| crystal | space group | case | method | EA [eV] |
|---|---|---|---|---|
| Mg2TeSe | Cm | (11-3) surface, ending in Mg2TeSe over Mg2TeSe, from the bulk band edges | r2SCAN+rVV10 | 3.3 |
| Ti8SrBa7O24 (100) | I4mm | a half-occupied layer of Ti8O16 termination above Ba7SrO8, from the bulk band edges | r²SCAN | 3.3 |
| TiSrSi3O9 (0001) | P-6c2 | a half-occupied layer of SrTi termination above 3 O, from the bulk band edges | r²SCAN | 0.4 |
| CuAu-ordered Ga2SbAs | P-4m2 | (001) surface, ending in half a plane of Ga over Sb, from the bulk band edges | HSE06 | 3.9 |
| Cr2CaBaO8 (0001) | P-3m1 | a half-occupied layer of Ba termination above O, from the bulk band edges | HSE06 | 2.5 |
| Fe2Se3S (001) | Pm | Se termination above Fe and Se, from the bulk band edges | r²SCAN | 4.2 |
| Co(C4H6N8)(N3)2 | P-1 | (010) surface, ending in 2 N over CH2N (out of CH2N4) and N, from the bulk band edges | r2SCAN+rVV10 | 4.0 |
| InPd2Hf2Sb (001) | I-42d | 2 Pd termination above Hf2InSb, from the bulk band edges | r²SCAN | 3.8 |